First-principles data

Formula	Symmetry	Functional	Static refractive index n(0)	Electronic part of the relative permittivity (εel)	589 nm refractive index	Δn (long-wavelength limit)	Δn at 589 nm	Photon energy hν at the 1 per micron onset of direct absorption [eV]
Ba₃Bi₂	R3̄c	r2SCAN shifted to the HSE06 gap + spin-orbit coupling	2.93	8.59	3.03	0.145	0.411	0.93